Calculated properties

According to r2SCAN meta-GGA, GaPt5Fe4 in P4/mmm, tetragonal has a N_3d(E_F) of Fe in states/(eV·Fe atom) of 0.78, a N_5d(E_F) of Pt in states/(eV·Pt atom) of 0.19, a N_4s(E_F) of Ga in states/(eV·Ga atom) of 0.022 and a N_4p(E_F) of Ga in states/(eV·Ga atom) of 0.15.
At the r²SCAN+rVV10 level, SbTe2 in P-3m1 shows a N_5s(E_F) of Sb in states/(eV·Sb atom) of 0.24, a N_5p(E_F) of Sb in states/(eV·Sb atom) of 0.084, a N_5s(E_F) of Te in states/(eV·Te atom) of 0.010 and a N_5p(E_F) of Te in states/(eV·Te atom) of 0.82.
At the r2SCAN meta-GGA level, In5Y4Sr in P4/mmm, tetragonal shows a N_4d(E_F) of Sr in states/(eV·Sr atom) of 0.55, a N_4d(E_F) of Y in states/(eV·Y atom) of 0.77, a N_5s(E_F) of In in states/(eV·In atom) of 0.058 and a N_5p(E_F) of In in states/(eV·In atom) of 0.27.
At the r²SCAN+rVV10 level, SnIn2As3 in Imm2, orthorhombic shows a N_5s(E_F) of In in states/(eV·In atom) of 0.11, a N_5p(E_F) of In in states/(eV·In atom) of 0.12, a N_5s(E_F) of Sn in states/(eV·Sn atom) of 0.099, a N_5p(E_F) of Sn in states/(eV·Sn atom) of 0.13, a N_4s(E_F) of As in states/(eV·As atom) of 0.042 and a N_4p(E_F) of As in states/(eV·As atom) of 0.12.
According to r²SCAN+rVV10, AuAsTe in Cm, monoclinic has a N_5d(E_F) of Au in states/(eV·Au atom) of 0.099, a N_4s(E_F) of As in states/(eV·As atom) of 0.027, a N_4p(E_F) of As in states/(eV·As atom) of 0.30, a N_5s(E_F) of Te in states/(eV·Te atom) of 0.023 and a N_5p(E_F) of Te in states/(eV·Te atom) of 0.43.
At the r2SCAN meta-GGA level, NbHfSi2As2 in P4mm, tetragonal shows a N_5d(E_F) of Hf in states/(eV·Hf atom) of 0.38, a N_4d(E_F) of Nb in states/(eV·Nb atom) of 0.45, a N_3p(E_F) of Si in states/(eV·Si atom) of 0.12, a N_4s(E_F) of As in states/(eV·As atom) of 0.016 and a N_4p(E_F) of As in states/(eV·As atom) of 0.15.
According to r2SCAN meta-GGA, Mg2Sr2Ba in P4/mbm, tetragonal has a N_5d(E_F) of Ba in states/(eV·Ba atom) of 0.98 and a N_4d(E_F) of Sr in states/(eV·Sr atom) of 0.97.
At the r2SCAN meta-GGA level, ordered Y2Mg0.5Zn0.5Ru in R-3m, rhombohedral shows a N_4d(E_F) of Y in states/(eV·Y atom) of 0.61, a N_4d(E_F) of Ru in states/(eV·Ru atom) of 0.44 and a N_3d(E_F) of Zn in states/(eV·Zn atom) of 0.014.
At the r2SCAN meta-GGA level, Ga8PdZr2 in P4/mmm, tetragonal shows a N_4d(E_F) of Zr in states/(eV·Zr atom) of 0.44, a N_4d(E_F) of Pd in states/(eV·Pd atom) of 0.11, a N_4s(E_F) of Ga in states/(eV·Ga atom) of 0.067 and a N_4p(E_F) of Ga in states/(eV·Ga atom) of 0.16.
At the r2SCAN meta-GGA level, GaCa4Si3 in Pmm2, orthorhombic shows a N_3d(E_F) of Ca in states/(eV·Ca atom) of 0.21, a N_4s(E_F) of Ga in states/(eV·Ga atom) of 0.009, a N_4p(E_F) of Ga in states/(eV·Ga atom) of 0.35 and a N_3p(E_F) of Si in states/(eV·Si atom) of 0.13.
At the r2SCAN meta-GGA level, AgIr2Mg8 in C2/m, monoclinic shows a N_5d(E_F) of Ir in states/(eV·Ir atom) of 0.31 and a N_4d(E_F) of Ag in states/(eV·Ag atom) of 0.029.
At the r2SCAN meta-GGA level, LaRhZn in P-62m shows a N_5d(E_F) of La in states/(eV·La atom) of 0.62, a N_4f(E_F) of La in states/(eV·La atom) of 0.069, a N_4d(E_F) of Rh in states/(eV·Rh atom) of 0.23 and a N_3d(E_F) of Zn in states/(eV·Zn atom) of 0.007.
At the r2SCAN meta-GGA level, MoPt2-type Pt2V shows a N_3d(E_F) of V in states/(eV·V atom) of 0.85 and a N_5d(E_F) of Pt in states/(eV·Pt atom) of 0.28.
According to r2SCAN meta-GGA, Er2Ru3Si5 in Ibam has a N_5d(E_F) of Er in states/(eV·Er atom) of 0.13, a N_4d(E_F) of Ru in states/(eV·Ru atom) of 0.20 and a N_3p(E_F) of Si in states/(eV·Si atom) of 0.085.
According to r2SCAN meta-GGA, Sc2ZrNi3 in Cmmm has a N_3d(E_F) of Sc in states/(eV·Sc atom) of 0.58, a N_4d(E_F) of Zr in states/(eV·Zr atom) of 0.80 and a N_3d(E_F) of Ni in states/(eV·Ni atom) of 0.52.
At the r2SCAN meta-GGA level, FeSbTe in Pmn21, orthorhombic shows a N_3d(E_F) of Fe in states/(eV·Fe atom) of 0.22, a N_5s(E_F) of Sb in states/(eV·Sb atom) of 0.016, a N_5p(E_F) of Sb in states/(eV·Sb atom) of 0.057, a N_5s(E_F) of Te in states/(eV·Te atom) of 0.013 and a N_5p(E_F) of Te in states/(eV·Te atom) of 0.070.
According to r2SCAN meta-GGA, MnWTa2 in Pmma, orthorhombic has a N_5d(E_F) of Ta in states/(eV·Ta atom) of 0.24, a N_5d(E_F) of W in states/(eV·W atom) of 0.61 and a N_3d(E_F) of Mn in states/(eV·Mn atom) of 0.56.
According to r2SCAN meta-GGA, La2Zn3 in Cmcm has a N_5d(E_F) of La in states/(eV·La atom) of 1.43, a N_4f(E_F) of La in states/(eV·La atom) of 0.15 and a N_3d(E_F) of Zn in states/(eV·Zn atom) of 0.012.
According to r2SCAN meta-GGA, ordered Sr0.5Ca0.5PdGa in P-3m1, trigonal has a N_4d(E_F) of Sr in states/(eV·Sr atom) of 0.47, a N_3d(E_F) of Ca in states/(eV·Ca atom) of 0.36, a N_4d(E_F) of Pd in states/(eV·Pd atom) of 0.21, a N_4s(E_F) of Ga in states/(eV·Ga atom) of 0.056 and a N_4p(E_F) of Ga in states/(eV·Ga atom) of 0.95.
According to r2SCAN meta-GGA, Co2TaB3 in Pnma, orthorhombic has a N_5d(E_F) of Ta in states/(eV·Ta atom) of 0.40, a N_3d(E_F) of Co in states/(eV·Co atom) of 0.68 and a N_2p(E_F) of B in states/(eV·B atom) of 0.085.
At the r2SCAN meta-GGA level, GaPdYb in Pnma, orthorhombic shows a N_5d(E_F) of Yb in states/(eV·Yb atom) of 0.51, a N_4f(E_F) of Yb in states/(eV·Yb atom) of 1.23, a N_4d(E_F) of Pd in states/(eV·Pd atom) of 0.21, a N_4s(E_F) of Ga in states/(eV·Ga atom) of 0.042 and a N_4p(E_F) of Ga in states/(eV·Ga atom) of 0.72.
According to r2SCAN meta-GGA, Ag2Ba8P in C2/m, monoclinic has a N_5d(E_F) of Ba in states/(eV·Ba atom) of 0.73, a N_4d(E_F) of Ag in states/(eV·Ag atom) of 0.012 and a N_3p(E_F) of P in states/(eV·P atom) of 0.15.
At the r2SCAN meta-GGA level, Mg5Y6Ge in Cmmm, orthorhombic shows a N_4d(E_F) of Y in states/(eV·Y atom) of 1.35, a N_4s(E_F) of Ge in states/(eV·Ge atom) of 0.009 and a N_4p(E_F) of Ge in states/(eV·Ge atom) of 0.22.
At the r2SCAN meta-GGA level, FeSmSb3 in Pbcm, orthorhombic shows a N_5d(E_F) of Sm in states/(eV·Sm atom) of 0.23, a N_3d(E_F) of Fe in states/(eV·Fe atom) of 0.78, a N_5s(E_F) of Sb in states/(eV·Sb atom) of 0.029 and a N_5p(E_F) of Sb in states/(eV·Sb atom) of 0.24.
At the r2SCAN meta-GGA level, ordered ScRhGa1.5Al0.5 in Cm, monoclinic shows a N_3d(E_F) of Sc in states/(eV·Sc atom) of 0.90, a N_4d(E_F) of Rh in states/(eV·Rh atom) of 0.45, a N_4s(E_F) of Ga in states/(eV·Ga atom) of 0.040, a N_4p(E_F) of Ga in states/(eV·Ga atom) of 0.40 and a N_3p(E_F) of Al in states/(eV·Al atom) of 0.39.
According to r²SCAN+rVV10, Bi3SnIn2 in P21/m, monoclinic has a N_5s(E_F) of In in states/(eV·In atom) of 0.12, a N_5p(E_F) of In in states/(eV·In atom) of 0.26, a N_5s(E_F) of Sn in states/(eV·Sn atom) of 0.067, a N_5p(E_F) of Sn in states/(eV·Sn atom) of 0.40, a N_6s(E_F) of Bi in states/(eV·Bi atom) of 0.041 and a N_6p(E_F) of Bi in states/(eV·Bi atom) of 0.48.
At the r2SCAN meta-GGA level, Sn2IrY6 in P-62m, hexagonal shows a N_4d(E_F) of Y in states/(eV·Y atom) of 0.85, a N_5d(E_F) of Ir in states/(eV·Ir atom) of 0.44, a N_5s(E_F) of Sn in states/(eV·Sn atom) of 0.018 and a N_5p(E_F) of Sn in states/(eV·Sn atom) of 0.22.
At the r2SCAN meta-GGA level, Sn3AuAs2 in Immm, orthorhombic shows a N_5d(E_F) of Au in states/(eV·Au atom) of 0.075, a N_5s(E_F) of Sn in states/(eV·Sn atom) of 0.11, a N_5p(E_F) of Sn in states/(eV·Sn atom) of 0.34, a N_4s(E_F) of As in states/(eV·As atom) of 0.035 and a N_4p(E_F) of As in states/(eV·As atom) of 0.45.
According to r2SCAN meta-GGA, Cu3Mg2Ge in P63/mmc, hexagonal has a N_3d(E_F) of Cu in states/(eV·Cu atom) of 0.067, a N_4s(E_F) of Ge in states/(eV·Ge atom) of 0.018 and a N_4p(E_F) of Ge in states/(eV·Ge atom) of 0.40.
At the r2SCAN meta-GGA level, La2YFeSn in P4/mmm shows a N_5d(E_F) of La in states/(eV·La atom) of 0.53, a N_4f(E_F) of La in states/(eV·La atom) of 0.12, a N_4d(E_F) of Y in states/(eV·Y atom) of 0.34, a N_3d(E_F) of Fe in states/(eV·Fe atom) of 0.58, a N_5s(E_F) of Sn in states/(eV·Sn atom) of 0.006 and a N_5p(E_F) of Sn in states/(eV·Sn atom) of 0.23.
According to r2SCAN meta-GGA, Mg4La3Ba in Pmmm, orthorhombic has a N_5d(E_F) of Ba in states/(eV·Ba atom) of 1.31, a N_5d(E_F) of La in states/(eV·La atom) of 1.52 and a N_4f(E_F) of La in states/(eV·La atom) of 0.12.
At the r²SCAN+U level, Pu2KBr8 in P-1, triclinic shows a N_6d(E_F) of Pu in states/(eV·Pu atom) of 0.017, a N_5f(E_F) of Pu in states/(eV·Pu atom) of 2.35 and a N_4p(E_F) of Br in states/(eV·Br atom) of 0.11.